DFT results

We ran r2SCAN on the (120) surface of Zr5Se4 in I4/m and found that its surface energy is 0.7 J/m2.
When the (012) face of orthorhombic CsAuTe in Pmma is calculated with r2SCAN+rVV10, the surface energy is 0.3 J/m2.
We ran r2SCAN on the (321) face of Cr3Si-type Mo3Al and found that its surface energy is 3.2 J/m2.
We ran r2SCAN on the (010) surface of BiGaO3 in Pcca (remark: may be polar) and found that its surface energy is 2.0 J/m2.
When the (11-22) face of hexagonal PtCd2In in P6_3/mmc is calculated with RPBE, the surface energy is 0.6 J/m2.
When the (001) face of tetragonal BaMg6Si2 in P4/mmm is calculated with r2SCAN, the surface energy is 0.8 J/m2.
We ran PBEsol on the (130) face of orthorhombic Ti3AsN in Cmcm and found that its surface energy is 1.5 J/m2.
When the (110) surface of ScZr4N4 in I4/m is calculated with r2SCAN, the surface energy is 2.1 J/m2.
When the (001) face of tetragonal Sc2CuAl in P4/mmm is calculated with r2SCAN+rVV10, the surface energy is 1.9 J/m2.
When the (122) face of triclinic I3Br in P-1 is calculated with r2SCAN+rVV10, the surface energy is 0.2 J/m2.
When the (111) face of cubic PtSnSe in P2_13 is calculated with r2SCAN+rVV10, the surface energy is 1.2 J/m2.
We ran r2SCAN on the (11-21) face of hexagonal GdAuIn in P-62m and found that its surface energy is 1.1 J/m2.
When the (001) face of orthorhombic RbTb2Ag3Te5 in Cmcm is calculated with r2SCAN+rVV10, the surface energy is 0.5 J/m2.
When the (20-21) surface of TbMgGa in P-62m is calculated with r2SCAN+rVV10, the surface energy is 1.4 J/m2.
We ran r2SCAN on the (010) face of orthorhombic KLuZnSe3 in Cmcm and found that its surface energy is 0.3 J/m2.
We ran r2SCAN on the (001) face of orthorhombic MgZn in Pmma and found that its surface energy is 0.8 J/m2.
When the (10-1) face of triclinic RbSeS4 in P-1 is calculated with r2SCAN+rVV10, the surface energy is 0.2 J/m2.
We ran r2SCAN on the (010) face of monoclinic Ba8In6O17 in C2/m and found that its surface energy is 0.5 J/m2.
We ran r2SCAN on the (0001) face of rhombohedral MgB9N in R-3m and found that its surface energy is 2.9 J/m2.
We ran r2SCAN on the (103) face of C11b Hf2Cu and found that its surface energy is 1.9 J/m2.
When the (001) face of tetragonal In4SbTe3 in I4/mmm is calculated with r2SCAN+rVV10, the surface energy is 0.4 J/m2.
We ran r2SCAN on the (20-1) surface of CaRh3 in C2/m and found that its surface energy is 1.6 J/m2.
We ran r2SCAN on the (331) surface of Co7ZnSi16 in Fm-3m (no spin) and found that its surface energy is 1.7 J/m2.
We ran RPBE on the (21-31) face of hexagonal YCo3B2 in P6/mmm (spin-unpolarized) and found that its surface energy is 2.2 J/m2.